DFT results

wurtzite-structured AlN(0001) thin film with ruthenium (0001) top and bottom electrodes shorted together, 8 cation planes thick, hcp Ru strained to fit the film, abrupt single-domain model, with 1/3 H added for each outermost cation at its top interface, polarized away from the top interface
functional: PBEsol with a finer k-mesh on r²SCAN+rVV10 geometries
remark: not checked against measurements; includes any change in the interface's reconstruction
energy change from the stoichiometric interface, relative to H₂ at 0 K, uncorrected: 0.19 eV per H added